Computed values

With TM, we obtain for Ag2B2SSe3 (space group C2) a CBM effective mass of 0.30 mₑ.

Calculations on Cs2BaCd2Se4 (space group C2/m) (+1.2% uniaxial strain along [100]) with r²SCAN yield a longest Ba bond length in the first coordination shell of 3.863 Å and a mean lateral strain ε_lat of -0.199 %.

With GGA-PBEsol, we obtain for Rb4ZnAs2 (space group R-3m) a ΔHf of -0.4 eV per atom.

With rVV10, we obtain for NaAg2BiBr3Cl3 (space group P1) (remark: doubtful: it includes the strain energy of another functional's geometry) a ΔHf of -1.0 eV per atom.

With PET-MAD-S 1.6 (machine-learned potential), we obtain for TaNbGa2 (space group Pm) a largest normal-mode wavenumber at the simulation cell's Brillouin-zone center of 295.1 cm-1 and a mixing enthalpy with respect to Cmcm NbGa and Cmcm TaGa of 0.120 meV per atom.

With GGA-PBEsol, we obtain for AcInS2 (space group P21/m) (remark: doubtful) a CBM effective mass of 0.45 mₑ.

Calculations on ScRhNiCd (space group F-43m) with r2SCAN+rVV10 yield a theoretical E_gap of 0.0 eV.

Calculations on PtNO2F6 (space group Cmmm) (at 6 GPa) with HSE06+D3(BJ) yield a largest atomic spin magnetic moment of 0.487 μB.

Calculations on Ba4FeCoO6 (space group C2/m) with r²SCAN yield a net spin moment of 0.4 μ_B/atom.

With r²SCAN, we obtain for Sc2BaSnO6 (space group R3) (on the lattice of Sc2PbSnO6) (remark: without LO-TO splitting) a highest-frequency Γ mode without LO–TO splitting of 706 cm-1.

Calculations on Ta5VCN2 (space group P3m1) with r²SCAN yield a theoretical E_gap of 0.0 eV.

Calculations on Rh2B (space group Pnnm) with HSE yield a volume per atom of 12 Å3/atom.